Calculated properties

Ru [P63/mmc], Mn-H pair (Mn on Ru's site and interstitial H), 96-site supercell, 3.30 Å apart, sharing 3 host neighbours, H beside 6 Ru; r2SCAN (remark: the functionals find different magnetic states; this functional magnetizes the host in some of these cells, perhaps spuriously); magnetic moment on the Mn atom: 3.23 Bohr magnetons; magnetic moment on the H atom: 0.00 Bohr magnetons